Calculated properties

| Compound | Symmetry | Functional | Mixing energy relative to Ge and Si in the P43212 structure [meV atom⁻¹] |
|---|---|---|---|
| SiGe | P2_1, no. 4 | LDA | 27.79 |